First-principles data

MoPt in Pmma, +2.25% biaxial strain in the (010) plane; MEAM (force field); energy difference ΔE with respect to the unstrained lattice 20.50 meV per atom; avg. in-plane stress (+ = tension) 8.867 GPa
Ga2AlN3 in P3m1, biaxially strained by +2% in the (0001) plane; MACE-MPA-0+D3(BJ) (machine-learned potential); energy difference ΔE with respect to the unstrained lattice 11.10 meV per atom; avg. in-plane stress (+ = tension) 7.797 GPa